{"formula": "clean TiN(100) surface", "case": "one impact of a neutral 35 eV Ar atom, perpendicular incidence, impact site 0.1 Å from the centre of the largest hollow among the top atoms, path missing one top N by 1.40 Å and another top N by 1.58 Å, slab temperature 0 K", "xc": "r2SCAN molecular dynamics", "remark": "not checked against measurements; one trajectory, not a mean", "residual broken-bond count in the slab": 0.00}